Calculated properties

| Compound | Space group | Method | DOS within ~0.4 eV of E_F [states/eV per atom] |
|---|---|---|---|
| YWO₄ | C2/c | r²SCAN+D3(BJ)-ATM | 0.432 |